Computed values

We ran r2SCAN on Hf3AuIn2 [P4/mmm, tetragonal] and found that its states at Fermi level with spin-orbit coupling is 0.56 per eV per atom.
When TiTaNi6 [P-6m2] is calculated with r2SCAN, the states at Fermi level with spin-orbit coupling is 0.43 per eV per atom and the cohesive energy with spin-orbit coupling is 5.34 eV/atom.
We ran r2SCAN on TaCo4B2 [Cmmm] and found that its states at Fermi level with spin-orbit coupling is 0.50 per eV per atom and its cohesive energy with spin-orbit coupling is 5.75 eV/atom.
When Ba2In4Ga3Bi [P-4m2, tetragonal] is calculated with r2SCAN, the states at Fermi level with spin-orbit coupling is 0.32 per eV per atom.
When SrPdAgSn2 [I-4m2, tetragonal] is calculated with r2SCAN, the states at Fermi level with spin-orbit coupling is 0.44 per eV per atom.
We ran r2SCAN on Ag3SnSb [P2_1/m, monoclinic] and found that its states at Fermi level with spin-orbit coupling is 0.36 per eV per atom.
We ran r2SCAN on Ti2Ir3Al2 [R-3m, rhombohedral] and found that its states at Fermi level with spin-orbit coupling is 0.39 per eV per atom and its cohesive energy with spin-orbit coupling is 6.04 eV/atom.
We ran r2SCAN+rVV10 on TaNb2VSe8 [R3m, rhombohedral] and found that its states at Fermi level with spin-orbit coupling is 0.36 per eV per atom.
We ran r2SCAN on Mn4Fe2SnSi [P-4m2, tetragonal] and found that its states at Fermi level with spin-orbit coupling is 0.49 per eV per atom.
When Sr2Pt5Si3 [Ibam, orthorhombic] is calculated with r2SCAN, the states at Fermi level with spin-orbit coupling is 0.37 per eV per atom.
We ran r2SCAN on Ba3Sn5 [Cmcm, orthorhombic] and found that its states at Fermi level with spin-orbit coupling is 0.46 per eV per atom.
When Ba6SbSe2I3 [C2/m, monoclinic] is calculated with r2SCAN+rVV10, the states at Fermi level with spin-orbit coupling is 0.37 per eV per atom.
We ran r2SCAN on Sr2Pt2Ga3Sn [Cm] and found that its states at Fermi level with spin-orbit coupling is 0.41 per eV per atom.
When A15 Nb3Bi is calculated with r2SCAN, the states at Fermi level with spin-orbit coupling is 0.30 per eV per atom.
When LiBiInO4 [Imma, orthorhombic] is calculated with r2SCAN, the states at Fermi level with spin-orbit coupling is 0.27 per eV per atom.
We ran r2SCAN on Ti5TaAl2 [Pbam, orthorhombic] and found that its states at Fermi level with spin-orbit coupling is 0.77 per eV per atom and its cohesive energy with spin-orbit coupling is 4.99 eV/atom.